Si dangling bond (Si₂Ge back-bonds) near the interface of SiO$_2$ with Si$_{0.75}$Ge$_{0.25}$(110) strained to the Si lattice, 0.8 Å into the Si0.75Ge0.25 from interface 2, total charge 0, reaction: Si• + H2 → Si-H + H by r²SCAN (remark: one path at one site in one model; the same calculation in HSE06 missed its lab check) => reaction energy from separated reactants to separated products 1.33 eV
threefold-coordinated As with a dangling bond (bonded to three Ga) near the HfO$_2$/GaAs(110) interface, 1.2 Å into the GaAs from interface 2, the lower (110) face of GaAs against HfO2, total charge 0, reaction: As• + H2 → As-H + H by HISS (remark: one path at one site in one model; the dangling bond's spin starts on another atom; not checked against measurements) => reaction energy from separated reactants to separated products 1.45 eV
near-interface trivalent germanium (two Ge back bonds, one O back bond), Al$_2$O$_3$ on Ge(001), 0.9 Å into the Ge from interface 1, the upper (001) face of Ge against Al2O3, total charge 0, reaction: Ge• + H2 → Ge-H + H by RPBE (remark: one path at one site in one model; not checked against measurements) => reaction energy from separated reactants to separated products 1.76 eV
threefold-coordinated Si atom with one dangling bond and three C neighbours, near the interface between SiO$_2$ and 4H-SiC(11$\bar{2}$0), 0.8 Å into the 4H-SiC from interface 2, total charge 0, reaction: Si• + H2 → Si-H + H by r2SCAN+rVV10 (remark: one path at one site in one model; the same calculation in HSE06 missed its lab check) => reaction energy from separated reactants to separated products 0.94 eV
Ge dangling bond back-bonded to three Ge atoms near the GeO$_2$/Ge(001) interface (model 2), 0.2 Å into the Ge from interface 2, total charge 0, reaction: Ge• + H2 → Ge-H + H by RPBE (remark: one path at one site in one model; not checked against measurements) => reaction energy from separated reactants to separated products 1.93 eV